Computed values

Formula	Symmetry	Case	Functional	Density of states within about 0.2 eV of the Fermi energy [states/eV per atom]
MnP-type PdSi (100) surface	-	5.6 Å thick film	PBE	0.479
CoAgSb₂ (101̄0) surface	P3̄m1	13.9 Å thick film	LDA	0.616